DFT results

Within RPBE, γ-dinickel orthosilicate is found to have a lattice constant a of 8.201 Å. Experiment gives it a = 8.043 Å (γ (spinel), 296 K, X-ray diffraction). Within revTPSS, eulytite (bismuth orthosilicate) is found to have a lattice constant a of 10.312 Å. Experimentally, Bi4Si3O12 (I-43d) has a = 10.3 Å (eulytite, neutron diffraction).